Within HSE06, Cu on the Co site in tetragonal CoPtNi$_{2}$ (I4/mmm) (1 in every 8 substituted) (remark: doubtful: the cell isn't fully relaxed) is found to have a near-Fermi-level density of states (DOS, window half-width ≈ 0.4 eV) of 0.326 states/eV per atom, an electron spin polarization in an energy window around E$_{F}$ of -43.16 %, a total spin magnetic moment of the cell of 33.44 μB and a maximum local spin moment of 2.397 μB.